{"formula": "trigonal ordered HgS0.25Se0.25Te0.5", "sg": "P3m1", "case": "+0.8% uniaxial strain along [0001]", "xc": "Stillinger-Weber (force field)", "strain energy per atom [meV per atom]": 0.320, "tension-positive uniaxial stress [GPa]": 0.432}
{"formula": "CaIn2Si2", "sg": "P4mm", "case": "+1% biaxial strain in the (001) plane", "xc": "DFT-r2SCAN", "strain energy per atom [meV per atom]": 1.735, "half-trace of the in-plane stress tensor (compression negative) [GPa]": 0.987}
{"formula": "orthorhombic Ta2AlGe", "sg": "Immm", "xc": "DFT-PBE", "formation enthalpy [eV/atom]": -0.1}
{"formula": "monoclinic Zr2TaMoC4", "sg": "C2/m", "xc": "DFT-r2SCAN", "density of electronic states g(E) within roughly 0.2 eV on either side of the Fermi level [states/eV per atom]": 0.339}